Computed values

* 4H-SiC in P63mc, N on C's site next to a vacancy of C, on the hexagonal site of C and the quasi-cubic site of C, net spin 1 μB at charge +2 and 0 μB at charge +1: r2SCAN + one-dimensional multiphonon theory with HSE06 coupling (remark: a lower electronic state was found; the pair isn't bound at some charges; the carrier changes its orbital on the way; such values missed their lab check badly, and real capture can be far faster) hole-capture cross section of the +1 charge state at 300 K, direct multiphonon process 2.4e-18 cm²